Simulation summary

## iron cobalt nickel boride (FeCo2NiB2) (Cm), biaxially strained by -2% in the (010) plane
PBEsol results
remark: doubtful
net moment: 0.57 μB per atom

## NbSi3C2Ge2 (P3m1)
GFN1-xTB (tight binding) results
volume: 15.3 Å³ per atom

## monoclinic WO3 (P21/c)
PBE results
remark: doubtful
hole mass (harmonic mean over directions): 1.651 m_e

## silver zinc oxide (Ag2ZnO2) (P21/c)
MACE-MPA-0 (machine-learned potential) results
remark: without LO-TO splitting
top optical phonon: 544 cm⁻¹

## aluminum vanadium nitride (Al3V3N8) (R-3m), biaxially strained by -1.5% in the (0001) plane
PBE results
strain normal to the (0001) plane: 1.252 %

## VO2F (P4/mmm), on the lattice of NbO2F
rSCAN results
net moment: 0.00 μB per atom

## gallium aluminum arsenide (Ga4AlAs5) (Imm2), ε = -2.25% along [100], all other strain components zero
HSE06@PBE results
computed band gap: 1.53 eV
experiment: Al0.2Ga0.8As (alloy, F-43m): band gap = 1.76 eV (film, low temperature, -400 mV bias, photocurrent onset)

## Zn4S3Te (Cm), -2% biaxial strain in the (001) plane
r²SCAN results
longest distance from Zn to its first shell of neighbours: 2.562 Å
strain normal to the (001) plane: 1.798 %